First-principles data

- Si(100)(2×1) with two F atoms per dimer (one on each Si), etch step (*Si)2(*SiF)SiF + ClF(g) → (*Si)(*SiF)SiF2 + *SiCl (ClF breaking the Si-Si back bond), cell area 1.18 nm²: transition-state theory on HSE06-D3(BJ)//r2SCAN+rVV10 (remark: r2SCAN+rVV10 missed its lab check on barriers; a lower path may exist) log10 of the reaction rate per free site in s⁻¹ from the gas phase at 1 Torr and 25 °C -5.6, log10 of the reaction rate per free site in s⁻¹ from the gas phase at 1 Torr and 250 °C -2.0, log10 of the reaction rate per free site in s⁻¹ from the gas phase at 1 Torr and 600 °C 0.1, base-10 logarithm of the first-order rate constant in s⁻¹ for reaction of the adsorbed reactant at 25 °C 1.2, base-10 logarithm of the first-order rate constant in s⁻¹ for reaction of the adsorbed reactant at 250 °C 6.2
- Cl-passivated Ge(001)-(2×1), reaction GeH4(g) + Cl* → H* + GeH3Cl(g) (exchange with a surface group; the two bonds swap partners) at a surface Ge atom, 2.56 nm² supercell: transition-state theory on HSE06-D3(BJ)//r2SCAN+rVV10 (remark: not checked against measurements) log10 of the reaction rate per free site in s⁻¹ from the gas at 1 Torr and 300 °C -6.6, log10 of the reaction rate per free site in s⁻¹ from the gas at 1 Torr and 400 °C -5.1, log10 of the reaction rate per free site in s⁻¹ from the gas at 1 Torr and 500 °C -4.0, log₁₀ of the first-order rate constant for reaction from the adsorbed state, in s⁻¹, at 300 °C 1.2
- (2×1)-reconstructed Si0.5Ge0.5(100) surface with each dimer atom terminated by one hydrogen atom, etch step (*Si)SiF3 + HF(g) → *SiH + SiF4(g) (HF breaking the last Si-Si back bond; once the site has reacted with 2 HF), before its 2.33 Å bond breaks, the reacting Si has bonded neighbors F at 1.58, 1.59, 1.59 Å and Si at 2.33 Å, simulation cell area 1.22 nm²: transition-state theory on r2SCAN+rVV10 (remark: this method missed its lab check on barriers; one random arrangement of the alloy) log10 of the reaction rate per free site in s⁻¹ from the gas phase at 1 Torr and 25 °C -15.1, log10 of the reaction rate per free site in s⁻¹ from the gas phase at 1 Torr and 250 °C -7.4, log10 of the reaction rate per free site in s⁻¹ from the gas phase at 1 Torr and 600 °C -3.2, base-10 logarithm of the first-order rate constant in s⁻¹ for reaction of the adsorbed reactant at 25 °C -9.6, base-10 logarithm of the first-order rate constant in s⁻¹ for reaction of the adsorbed reactant at 250 °C -0.3
- bare alpha-quartz SiO2 (0001) with bridging-oxygen (siloxane) termination, reaction BCl3 → BCl2* + Cl* (dissociative adsorption), cell area 1.44 nm²: transition-state theory on HSE06-D3(BJ)//r2SCAN+rVV10 (remark: r2SCAN+rVV10 missed its lab check on barriers; may be largely strain) log10 of the reaction rate per free site (s⁻¹) from the gas phase at 1 Torr and 100 °C -41.4, log10 of the reaction rate per free site (s⁻¹) from the gas phase at 1 Torr and 200 °C -32.5, log10 of the reaction rate per free site (s⁻¹) from the gas phase at 1 Torr and 300 °C -26.6, log10 of the reaction rate per free site (s⁻¹) from the gas phase at 1 Torr and 400 °C -22.5, log10 of the first-order rate constant in s⁻¹ for barrier crossing from the adsorbed state at 100 °C -35.6, log10 of the first-order rate constant in s⁻¹ for barrier crossing from the adsorbed state at 200 °C -25.7
- clean (001)-oriented slab of monoclinic WO3, etch step HF(g) → F (on 1 W) + H (on 1 O) (HF splitting its H-F bond, starting over W and O), 1.08 nm² supercell: transition-state theory on ωB97M-V//r2SCAN+rVV10 (remark: not checked against measurements) log10 of the reaction rate per free site (s⁻¹) from the gas at 1 Torr and 250 °C 3.9, log10 of the reaction rate per free site (s⁻¹) from the gas at 1 Torr and 600 °C 3.3, log10 of the first-order rate constant in s⁻¹ for reaction of the adsorbed reactant at 25 °C 4.2, log10 of the first-order rate constant in s⁻¹ for reaction of the adsorbed reactant at 250 °C 7.9, log10 of the first-order rate constant in s⁻¹ for reaction of the adsorbed reactant at 600 °C 9.9
- clean Si(001)-2×1 with one C atom at the nearest top-layer site of the same type, not bonded to the site, reaction SiH2Cl2(g) → SiHCl2* + H* (dissociative adsorption) at the two atoms of one dimer (bare Si and bare Si), 2.36 nm² supercell: transition-state theory on r2SCAN+rVV10 (remark: this method missed its lab check on barriers) log10 of the reaction rate per free site in s⁻¹ from the gas at 1 Torr and 400 °C 2.7, log10 of the reaction rate per free site in s⁻¹ from the gas at 1 Torr and 600 °C 2.4, log10 of the reaction rate per free site in s⁻¹ from the gas at 1 Torr and 800 °C 2.3, log10 of the reaction rate per free site in s⁻¹ from the gas at 1 Torr and 1000 °C 2.2, log₁₀ of the first-order rate constant for reaction from the adsorbed state, in s⁻¹, at 400 °C 10.4, log₁₀ of the first-order rate constant for reaction from the adsorbed state, in s⁻¹, at 600 °C 10.7
- Ga-adatom-stabilized clean GaN(0001)-(2×2) surface, reaction H2(g) → H* + H* (dissociative adsorption; H goes to the Ga adatom and H to the Ga rest atom) at an adatom and the nearest rest atom (bare Ga and bare Ga), 1.05 nm² supercell: transition-state theory on r2SCAN+rVV10 (remark: this method missed its lab check on barriers) log10 of the reaction rate per free site in s⁻¹ from the gas at 1 Torr and 700 °C 3.2, log10 of the reaction rate per free site in s⁻¹ from the gas at 1 Torr and 900 °C 3.3, log10 of the reaction rate per free site in s⁻¹ from the gas at 1 Torr and 1100 °C 3.4
- GaAs(110) clean surface, reaction PH3(g) → PH2* + H* (dissociative adsorption; PH2 goes to the Ga atom and H to the As atom) at two top atoms that surface each other across a trough (bare Ga and bare As), 1.35 nm² supercell: transition-state theory on HSE06-D3(BJ)//r2SCAN+rVV10 (remark: r2SCAN+rVV10 missed its lab check on barriers) log10 of the reaction rate per free site in s⁻¹ from the gas at 1 Torr and 400 °C 4.2, log10 of the reaction rate per free site in s⁻¹ from the gas at 1 Torr and 550 °C 3.9, log10 of the reaction rate per free site in s⁻¹ from the gas at 1 Torr and 700 °C 3.7, log₁₀ of the first-order rate constant for reaction from the adsorbed state, in s⁻¹, at 400 °C 7.8, log₁₀ of the first-order rate constant for reaction from the adsorbed state, in s⁻¹, at 550 °C 8.6, log₁₀ of the first-order rate constant for reaction from the adsorbed state, in s⁻¹, at 700 °C 9.2
- clean, fully strained Si0.75Ge0.25(001)-2×1, lattice-matched in plane to Si (strain −1.0%), reaction AsH3(g) → AsH2* + H* (dissociative adsorption) at the two atoms of one dimer (bare Ge and bare Ge), 2.36 nm² supercell: transition-state theory on rev-vdW-DF2//r2SCAN+rVV10 (remark: r2SCAN+rVV10 missed its lab check on barriers; one random arrangement of the alloy) log10 of the reaction rate per free site in s⁻¹ from the gas at 1 Torr and 400 °C 1.6, log10 of the reaction rate per free site in s⁻¹ from the gas at 1 Torr and 600 °C 1.8, log10 of the reaction rate per free site in s⁻¹ from the gas at 1 Torr and 800 °C 2.0, log10 of the reaction rate per free site in s⁻¹ from the gas at 1 Torr and 1000 °C 2.2
- H-terminated In0.5Ga0.5P(001)-(2×2), reaction PH3(g) + H* → PH2* + H2(g) (exchange with a surface group; the molecule's H atom bonds to the surface group's H atom, and the rest of the molecule stays on the surface) at a surface P atom, one hydrogen atom per dimer, 1.28 nm² surface cell: transition-state theory on HSE06-D3(BJ)//r2SCAN+rVV10 (remark: not checked against measurements; one random arrangement of the alloy) log10 of the reaction rate per free site in s⁻¹ from the gas at 1 Torr and 400 °C -7.3, log10 of the reaction rate per free site in s⁻¹ from the gas at 1 Torr and 550 °C -5.5, log10 of the reaction rate per free site in s⁻¹ from the gas at 1 Torr and 700 °C -4.2, log₁₀ of the first-order rate constant for reaction from the adsorbed state, in s⁻¹, at 400 °C -1.4, log₁₀ of the first-order rate constant for reaction from the adsorbed state, in s⁻¹, at 550 °C 0.9, log₁₀ of the first-order rate constant for reaction from the adsorbed state, in s⁻¹, at 700 °C 2.5
- clean Si(001)-(2×1) surface, reaction Si2H6(g) → Si2H5* + H* (dissociative adsorption; Si2H5 goes to the Si atom and H to the As atom) at the two atoms of one dimer (bare Si and bare As), 2.36 nm² supercell: transition-state theory on rev-vdW-DF2//r2SCAN+rVV10 (remark: r2SCAN+rVV10 missed its lab check on barriers; a lower path may exist) log10 of the reaction rate per free site in s⁻¹ from the gas at 1 Torr and 400 °C -1.1, log10 of the reaction rate per free site in s⁻¹ from the gas at 1 Torr and 600 °C -0.3, log10 of the reaction rate per free site in s⁻¹ from the gas at 1 Torr and 800 °C 0.2, log10 of the reaction rate per free site in s⁻¹ from the gas at 1 Torr and 1000 °C 0.6, log₁₀ of the first-order rate constant for reaction from the adsorbed state, in s⁻¹, at 400 °C 5.3, log₁₀ of the first-order rate constant for reaction from the adsorbed state, in s⁻¹, at 600 °C 6.9
- hydroxylated monoclinic ZrO2(-111), with 4.5 bridging OH per nm², reaction O-Hf(NMe2)3* + H2O → O-Hf(NMe2)2(OH)* + HNMe2 (co-reactant's ligand exchange; following O-H* + Hf(NMe2)4 → O-Hf(NMe2)3* + HNMe2; the grafted Hf is bonded to two O of the surface), 1.33 nm² cell: transition-state theory on HSE06-D3(BJ)//r2SCAN+rVV10 (remark: r2SCAN+rVV10 missed its lab check on barriers; the barrier may be largely the molecule's release from another site) log10 of the reaction rate per free site in s⁻¹ from the gas at 1 Torr and 300 °C 0.6, log10 of the reaction rate per free site in s⁻¹ from the gas at 1 Torr and 400 °C 0.8, log₁₀ of the first-order rate constant for reaction from the adsorbed state, in s⁻¹, at 100 °C -3.9, log₁₀ of the first-order rate constant for reaction from the adsorbed state, in s⁻¹, at 200 °C -0.4, log₁₀ of the first-order rate constant for reaction from the adsorbed state, in s⁻¹, at 300 °C 1.9, log₁₀ of the first-order rate constant for reaction from the adsorbed state, in s⁻¹, at 400 °C 3.5
- fluorinated (-111) surface of monoclinic HfO2 with 18.3 F atoms per nm², ligand transfer F* + SOCl2 → Cl* + SOFCl, which hands Cl to a top Hf atom (originally bonded to 5 F and 3 O), 1.31 nm² supercell: transition-state theory on RPBE//r2SCAN+rVV10 (remark: r2SCAN+rVV10 missed its lab check on barriers; a higher saddle may lie on the way; other bonds change too; the barrier may be largely the molecule's release from another site; the products lie above the transition state; the starting site has a lower form; the surface is metastable, as it has a lower form) log10 of the reaction rate per free site (s⁻¹) from the gas at 1 Torr and 150 °C -11.4, log10 of the reaction rate per free site (s⁻¹) from the gas at 1 Torr and 250 °C -9.0, log10 of the reaction rate per free site (s⁻¹) from the gas at 1 Torr and 350 °C -7.4
- pristine Ir(111) surface, etch step CF4(g) → CF3 (on 1 Ir) + F (on 1 Ir) (CF4 breaking its C-F bond), 1.02 nm² supercell: transition-state theory on r2SCAN+rVV10 (remark: not checked against measurements) log10 of the reaction rate per free site (s⁻¹) from the gas at 1 Torr and 25 °C -27.7, log10 of the reaction rate per free site (s⁻¹) from the gas at 1 Torr and 250 °C -13.9, log10 of the reaction rate per free site (s⁻¹) from the gas at 1 Torr and 600 °C -6.3, log10 of the first-order rate constant in s⁻¹ for reaction of the adsorbed reactant at 25 °C -21.7, log10 of the first-order rate constant in s⁻¹ for reaction of the adsorbed reactant at 250 °C -6.5, log10 of the first-order rate constant in s⁻¹ for reaction of the adsorbed reactant at 600 °C 1.7
- β-Si3N4(0001) surface with 6.0 NH2 and 6.0 NH groups per nm², etch step (*N)2(*NH)SiF + HCOOH(g) → (*N)2SiF(OCHO)···*NH2 (HCOOH adding across the Si-N back bond (to *NH)), 1.50 nm² supercell: transition-state theory on ωB97M-V//r2SCAN+rVV10 (remark: r2SCAN+rVV10 missed its lab check on barriers; a lower path may exist) log10 of the reaction rate per free site (s⁻¹) from the gas at 1 Torr and 25 °C -8.6, log10 of the reaction rate per free site (s⁻¹) from the gas at 1 Torr and 250 °C -4.8, log10 of the reaction rate per free site (s⁻¹) from the gas at 1 Torr and 600 °C -2.7, log10 of the first-order rate constant in s⁻¹ for reaction of the adsorbed reactant at 25 °C -7.1, log10 of the first-order rate constant in s⁻¹ for reaction of the adsorbed reactant at 250 °C 0.9, log10 of the first-order rate constant in s⁻¹ for reaction of the adsorbed reactant at 600 °C 5.1
- AlN(10-10) with NH2 on every surface Al and H on every surface N, one per atom, reaction N-AlEt2* + H → N-AlEt* + C2H6 (ligand's removal by a hydrogen atom; following N-H* + AlEt3 → N-AlEt2* + C2H6; the grafted Al is bonded to one N and one NH2 of the surface), 0.93 nm² supercell: transition-state theory on rev-vdW-DF2//r2SCAN+rVV10 (remark: not checked against measurements) log10 of the reaction rate per free site in s⁻¹ from the gas at 1 Torr and 100 °C 0.2, log10 of the reaction rate per free site in s⁻¹ from the gas at 1 Torr and 200 °C 1.3, log10 of the reaction rate per free site in s⁻¹ from the gas at 1 Torr and 300 °C 1.9, log10 of the reaction rate per free site in s⁻¹ from the gas at 1 Torr and 400 °C 2.4, log₁₀ of the first-order rate constant for reaction from the adsorbed state, in s⁻¹, at 100 °C 5.0, log₁₀ of the first-order rate constant for reaction from the adsorbed state, in s⁻¹, at 200 °C 6.6